DFT results

cubic CuAgYLa (F-43m, no. 216) was studied in r2SCAN, where its formation energy equals -0.20 eV per atom.